Computed values

Within rev-vdW-DF2//r2SCAN+rVV10, initially bare Al(110), after adsorbing 13.3 I per nm² (0.90 nm² cell) (remark: a rebuilt layer, which a real surface needn't reach; r2SCAN+rVV10 missed its lab check on level shifts) is found to have a work function of 4.20 eV and a change in work function from the unmodified surface of -0.06 eV.
A free-standing 0.63 nm diameter [100] nanowire of Pt in Fm-3m (8 atoms per repeat) was studied in r2SCAN on rescaled PBEsol geometries (remark: this method missed its lab check on elements' work functions), where its work function equals 5.24 eV.
Within rev-vdW-DF2//r2SCAN+rVV10, initially clean NiAl(110) after adsorption of 4.3 Br atoms per nm² (0.92 nm² cell) (remark: r2SCAN+rVV10 missed its lab check on level shifts) is found to have a work function of 4.49 eV and a change in work function from the unmodified surface of -0.39 eV.
a coherent epitaxial Ir film on Pt(110) (1 monolayer) was studied in r2SCAN+rVV10 (remark: the program warned about an electronic state; the slab's magnetism may be an artefact), where its work function equals 5.03 eV, its shortest distance from the first layer to substrate Pt equals 2.59 Å, its Bader charge per atom of the first layer equals 0.09 e, its magnitude of the top layer's Hirshfeld spin moment per atom equals 0.58 μB and its top layer's d-band centre relative to the Fermi level equals -2.13 eV.
one Cs atom on free-standing graphene with a six-atom hole (one ring) (where it lands, in a periodic sheet of 66 atoms) was studied in r2SCAN+rVV10, where its work function (on the atom's side) equals 3.60 eV.
Within r2SCAN+rVV10, single Li atom on free-standing graphene with a six-atom vacancy (one ring removed) whose 6 edge atoms are each terminated by one H (where it lands, in a periodic sheet of 72 atoms) is found to have a work function (on the atom's side) of 3.14 eV.
Within r2SCAN+rVV10, one Ti atom on a suspended graphene membrane with a four-atom pore made by removing one C and the three atoms bonded to it (where it lands, in a periodic sheet of 68 atoms) is found to have a work function (on the atom's side) of 4.60 eV.
the CH3(ads) layer on TaN(10-11) (ε phase, N-term.) (1.12 nm² cell) was studied in rev-vdW-DF2 (remark: a forced packing, past saturation), where its work function (11.6 per nm²) equals 3.57 eV, its mean Bader charge per adsorbate (11.6 per nm²) equals -0.26 e, its work function (12.5 per nm²) equals 4.13 eV, its mean Bader charge per adsorbate (12.5 per nm²) equals -0.25 e, its work function (13.4 per nm²) equals 3.77 eV and its mean Bader charge per adsorbate (13.4 per nm²) equals -0.23 e.
a MeCp overlayer on Ru(0001) (1.02 nm² cell) was studied in rev-vdW-DF2, where its work function (3.9 per nm²) equals 3.45 eV and its mean Bader charge per adsorbate (3.9 per nm²) equals -0.48 e.
Within rev-vdW-DF2, an adlayer of Me-amd on Al/Co-terminated CoAl(110) (1.6 nm² cell, Me-amd: N,N'-dimethylacetamidinate) is found to have a work function (0.6 per nm²) of 4.21 eV, a mean Bader charge per adsorbate (0.6 per nm²) of -0.46 e, a work function (1.9 per nm²) of 3.31 eV, a mean Bader charge per adsorbate (1.9 per nm²) of -0.53 e, a work function (2.5 per nm²) of 2.99 eV and a mean Bader charge per adsorbate (2.5 per nm²) of -0.56 e.
Within rev-vdW-DF2, the tungsten (110) surface with adsorbed Al(CH3) (1.14 nm² cell) is found to have a work function (8.8 per nm²) of 4.82 eV, a mean Bader charge per adsorbate (8.8 per nm²) of 0.69 e, a work function (10.5 per nm²) of 4.83 eV and a mean Bader charge per adsorbate (10.5 per nm²) of 0.68 e.
Within RPBE on rescaled r2SCAN geometries, a free-standing (0001) nanofilm (thickness 2.98 nm) of WC in #187 (21 atomic layers, both faces W-terminated) (remark: this method missed its lab check on elements' work functions) is found to have a work function of 4.86 eV.
Within rev-vdW-DF2, the rhodium (111) surface with adsorbed CH3C (1.01 nm² cell) is found to have a work function (1.0 per nm²) of 4.99 eV, a mean Bader charge per adsorbate (1.0 per nm²) of -0.18 e, a work function (4.0 per nm²) of 4.10 eV, a mean Bader charge per adsorbate (4.0 per nm²) of -0.22 e, a work function (5.0 per nm²) of 3.92 eV and a mean Bader charge per adsorbate (5.0 per nm²) of -0.22 e.
a coherent epitaxial Re film on Al(100) (3 monolayers) was studied in r2SCAN+rVV10, where its work function equals 4.81 eV, its shortest distance from the first layer to substrate Al equals 2.68 Å, its magnitude of the top layer's Hirshfeld spin moment per atom equals 0.00 μB and its top layer's d-band centre relative to the Fermi level equals -0.79 eV.
Within PBEsol on rescaled r2SCAN geometries, a free-standing (010) nanofilm (thickness 1.84 nm) of NiSi in #62 (11 atomic layers, with 3.5 O atoms/nm² adsorbed in an ordered layer on the top face) (remark: this method missed its lab check on elements' work functions) is found to have a work function (mean of the top and bottom faces) of 4.94 eV.
Within r2SCAN+rVV10, pseudomorphic Zn on Cu(110) (3 monolayers) is found to have a work function of 4.52 eV, a shortest distance from the first layer to substrate Cu of 2.55 Å, a Bader charge per atom of the first layer of 0.08 e and a magnitude of the top layer's Hirshfeld spin moment per atom of 0.00 μB.
one Co atom on free-standing nanoporous graphene with a pore made by removing one carbon hexagon, its 6 rim atoms replaced by N (where it lands, in a periodic sheet of 66 atoms) was studied in r2SCAN+rVV10, where its work function (on the atom's side) equals 4.01 eV.
a coherent epitaxial Pd film on Pt(100) (3 monolayers) was studied in r2SCAN+rVV10, where its work function equals 5.14 eV, its shortest distance from the first layer to substrate Pt equals 2.76 Å, its Bader charge per atom of the first layer equals 0.07 e, its magnitude of the top layer's Hirshfeld spin moment per atom equals 0.28 μB and its top layer's d-band centre relative to the Fermi level equals -1.75 eV.
an adlayer of atomic Si on Si-terminated ZrSi2(021) (axes c < a < b) (0.92 nm² cell) was studied in rev-vdW-DF2 (remark: lies above a mixture of thinner and denser layers in rev-vdW-DF2), where its work function (4.4 per nm²) equals 5.00 eV, its mean Bader charge per adsorbate (4.4 per nm²) equals -0.06 e, its work function (7.6 per nm²) equals 4.96 eV, its mean Bader charge per adsorbate (7.6 per nm²) equals -0.11 e, its work function (8.7 per nm²) equals 5.01 eV and its mean Bader charge per adsorbate (8.7 per nm²) equals -0.10 e.
Within rev-vdW-DF2, atomic Co adsorbed on Co/Si-terminated CoSi(100) (1.17 nm² cell) (remark: at best metastable in rev-vdW-DF2; lies above a mixture of thinner and denser layers in rev-vdW-DF2; may be far too high, as forms that rebuild the surface were set aside) is found to have a work function (15.4 per nm²) of 4.88 eV and a mean Bader charge per adsorbate (15.4 per nm²) of -0.08 e.
Within RPBE//r2SCAN+rVV10, initially clean Au(100) after adsorption of 11.9 Br atoms per nm² (1.34 nm² cell) (remark: a rebuilt layer, which a real surface needn't reach; r2SCAN+rVV10 missed its lab check on level shifts) is found to have a work function of 5.88 eV and a change in work function from the unmodified surface of 1.03 eV.
an adlayer of NH2 on Si-terminated NbSi2(10-12) (1.53 nm² cell) was studied in rev-vdW-DF2, where its work function (5.9 per nm²) equals 2.88 eV and its mean Bader charge per adsorbate (5.9 per nm²) equals -0.75 e.
Within r2SCAN+rVV10, initially clean Cu(111) after adsorption of 1.5 N atoms per nm² (0.66 nm² cell) (remark: this method missed its lab check on level shifts) is found to have a work function of 5.22 eV and a change in work function from the unmodified surface of 0.28 eV.
Within r2SCAN+rVV10, a pseudomorphic Mg film on the bare TiC(100) surface (2 monolayers) is found to have a work function of 3.67 eV, a shortest distance from the first layer to substrate C of 2.19 Å and a magnitude of the top layer's Hirshfeld spin moment per atom of 0.00 μB.
Within rev-vdW-DF2, Si-terminated C49-TiSi2(021) (lattice parameters a < c < b) covered with atomic hydrogen (1.36 nm² cell) is found to have a work function (18.4 per nm²) of 4.42 eV and a mean Bader charge per adsorbate (18.4 per nm²) of -0.60 e.
one strontium atom on a free-standing graphene sheet with a single carbon vacancy (where it lands, in a periodic sheet of 71 atoms) was studied in r2SCAN+rVV10, where its work function (on the atom's side) equals 2.79 eV.
an atomic iodine overlayer on the silicon-terminated (210) face of HfSi (unit cell with b < c < a) (1.07 nm² cell) was studied in rev-vdW-DF2, where its work function (6.5 per nm²) equals 5.07 eV, its mean Bader charge per adsorbate (6.5 per nm²) equals -0.43 e, its work function (7.5 per nm²) equals 5.19 eV and its mean Bader charge per adsorbate (7.5 per nm²) equals -0.40 e.
An inhibitor layer of ethanol (bound by EtOH → C2H5O* + ½ H2) on pristine Mo(110) (1.54 nm² cell, 0.7 molecules per nm²) was studied in r2SCAN+rVV10, where its work function equals 4.31 eV.
Within r2SCAN, a freestanding [100]-oriented nanowire, 0.48 nm in diameter, of IrAl in #221 (4 atoms per repeat, as Al2Ir2) (remark: this method missed its lab check on elements' work functions; magnetic here, unlike the bulk, perhaps spuriously) is found to have a work function of 4.19 eV.
Within rev-vdW-DF2, Ni(111) with an adlayer of Al atoms (0.85 nm² cell) (remark: at best metastable in rev-vdW-DF2; lies above a mixture of thinner and denser layers in rev-vdW-DF2) is found to have a work function (16.5 per nm²) of 4.44 eV.
Within rev-vdW-DF2, NH2 on RhAl(110) with mixed Al/Rh termination (1.01 nm² cell) is found to have a work function (7.9 per nm²) of 3.08 eV, a mean Bader charge per adsorbate (7.9 per nm²) of -0.66 e, a work function (8.9 per nm²) of 2.92 eV, a mean Bader charge per adsorbate (8.9 per nm²) of -0.66 e, a work function (9.9 per nm²) of 3.09 eV and a mean Bader charge per adsorbate (9.9 per nm²) of -0.66 e.
Within rev-vdW-DF2, an adlayer of CuCp on Al-terminated θ-CuAl2(001) (1.83 nm² cell) (remark: lies above a mixture of thinner and denser layers in rev-vdW-DF2) is found to have a work function (1.1 per nm²) of 3.89 eV, a mean Bader charge per adsorbate (1.1 per nm²) of -1.58 e, a work function (2.2 per nm²) of 3.72 eV and a mean Bader charge per adsorbate (2.2 per nm²) of -1.97 e.